We ran DFT-r2SCAN on MoSiC<sub>2</sub> in R3m, No. 160 and found that its DOS within ~0.4 eV of E<sub>F</sub> is 0.440 states/eV per atom.
When the (110) surface of TaTiRu2 in P4/mmm (6.6 Å film) is calculated with DFT-r2SCAN (remark: doubtful: it includes the strain energy of another functional's geometry), the specific surface energy is 2.49 J m-2.
We ran revPBE on the (100) surface of HfO2 in Pca21 (5.3 Å film) and found that its VBM depth below vacuum is 7.10 eV.
We ran DFT-r2SCAN on BAlN<sub>2</sub>(010) in Pmn2<sub>1</sub>, No. 31 (film 20.2 angstroms in thickness) (remark: doubtful: the gap is so narrow that the bands may be crossed or inverted) and found that its theoretical band-gap energy is 0.14 eV.
When a neutral Zr vacancy (V<sub>Zr</sub>) (6-fold site) in zirconium(IV) nitride in I4<sub>1</sub>/amd, No. 141 (28-atom host supercell) is calculated with DFT-PBE, the average outward movement of the atoms coordinating the defect site is 0.226 Å and the maximum host-atom displacement is 0.239 Å.
We ran DFT-PBEsol on a S dopant on a Se site (S<sub>Se</sub>) (3-fold site) in Chevrel-phase Mo<sub>6</sub>InSe<sub>8</sub> (substitution level 1/16) and found that its a-axis lattice constant is 9.418 Å, its unit cell dimension c is 11.82 Å, its mean dopant–neighbour distance over the 3 closest atoms is 2.374 Å and its volumetric strain based on volume per atom is -0.798 %.
We ran DFT-PBEsol on Na3TlTe3 in Pm-3m and found that its formation energy from the elements is -0.51 eV/atom.
When Ti2NbN3 in I4/mmm is calculated with DFT-PBE, the formation energy from the elements is -1.46 eV/atom.